Calculations on SnMoS4 [P3m1] (at 2 GPa) with rev-vdW-DF2 yield a density of states within about 0.2 eV of the Fermi level of 0.214 states/eV per atom. Calculations on TiN (titanium nitride) with DFT (PBEsol) yield a density of states within about 0.2 eV of the Fermi level of 0.400 states/eV per atom and a mean Fermi velocity of 7.374 10⁵ m/s. With DFT (PBE), we obtain for CdTi2Si [Pmmm] (applied [010]–[100] shear of +3.6%) a density of states within about 0.2 eV of the Fermi level of 0.904 states/eV per atom, a mean Fermi velocity of 2.415 10⁵ m/s, an energy relative to the unstrained cell of 5.055 meV/atom and a shear stress of 2.677 GPa. With DFT (LDA), we obtain for Sn4CuAu3 [C2/m] (biaxially strained by -3% in the (001) plane) a density of states within about 0.2 eV of the Fermi level of 0.320 states/eV per atom, an energy relative to the unstrained cell of 17.14 meV/atom and a mean in-plane stress, positive in tension of -4.371 GPa.